Calculated properties

| Compound | Space group | Case | Theory | Remark | Result |
|---|---|---|---|---|---|
| AuSbO3 | C2/m, monoclinic | point defect C_O, crystallographic position 8j, x/a = 0.13, y/b = 0.19, z/c = 0.33 | r²SCAN with HSE06 band edges | further charges may be stable; The perfect crystal gains by a distortion that a defect or a carrier set off in another calculation, so it is probably unstable at 0 K, and these numbers are for the undistorted form | unpaired-electron count n_unp at a net charge of 0 0.00; unpaired-electron count n_unp at a net charge of -1 1 |
| ZnCdSe2 | P3m1, trigonal | point defect Se_Cd | r²SCAN+rVV10 with HSE06 band edges | further charges may be stable | unpaired-electron count n_unp at a net charge of +2 0.00; unpaired-electron count n_unp at a net charge of +1 1; unpaired-electron count n_unp at a net charge of 0 0.00; unpaired-electron count n_unp at a net charge of -2 0.00 |
| Fr3LuP2O8 | P-3m1, trigonal | point defect Ba_Fr, 2d (1/3, 2/3, z) with z = 0.23 | r²SCAN with HSE06 band edges | further charges may be stable | unpaired-electron count n_unp at a net charge of +1 0.00; unpaired-electron count n_unp at a net charge of 0 1 |
| triclinic CaSi2O5 | - | point defect Si_i | r²SCAN with HSE06 band edges | - | unpaired-electron count n_unp at a net charge of -2 0.00 |
| B1 lithium hydride | - | point defect Cu_Li | r²SCAN with HSE06 band edges | - | unpaired-electron count n_unp at a net charge of +3 1; unpaired-electron count n_unp at a net charge of +2 0.00; unpaired-electron count n_unp at a net charge of +1 1; unpaired-electron count n_unp at a net charge of 0 0.00 |
| Al4TiO8 | C2/m | O vacancy, site 4i at 0.36 0 0.54 | r²SCAN with HSE06 band edges | further charges may be stable | unpaired-electron count n_unp at a net charge of +2 0.00; unpaired-electron count n_unp at a net charge of +1 1 |
| SnSiSe3 | P21/c, monoclinic | point defect Va_Sn | r²SCAN+rVV10 with HSE06 band edges | further charges may be stable | unpaired-electron count n_unp at a net charge of 0 0.00; unpaired-electron count n_unp at a net charge of -1 1; unpaired-electron count n_unp at a net charge of -2 0.00 |
| V2O9Se2 | P21/c, monoclinic | point defect H_i | r²SCAN+rVV10 with HSE06 band edges | further charges may be stable | unpaired-electron count n_unp at a net charge of +1 0.00; unpaired-electron count n_unp at a net charge of 0 1 |